DFT results

otherwise clean Si(001)-2×1, reaction C2H5* → H* + C2H4(g) (β-hydride elimination; the group's β H atom goes to a surface Si atom that is two bonds from its site) at the two atoms of one dimer (Si-C2H5 and Si-H), 2.36 nm² cell; transition-state theory on RPBE//r2SCAN+rVV10 (remark: not checked against measurements; a state with two lone dangling bonds may have a lower, spin-polarized form); log10 of the rate constant of crossing the barrier in s⁻¹ (400 °C) 0.9; log10 of the rate constant of crossing the barrier in s⁻¹ (600 °C) 3.7; log10 of the rate constant of crossing the barrier in s⁻¹ (800 °C) 5.5; log10 of the rate constant of crossing the barrier in s⁻¹ (1000 °C) 6.8
Ru (space group P63/mmc), As on Ru's site at the coherent twin boundary on (10-11); RPBE on r2SCAN geometries (remark: not checked against measurements); segregation energy (on the tighter site in the fault plane, negative if bound) -0.757 eV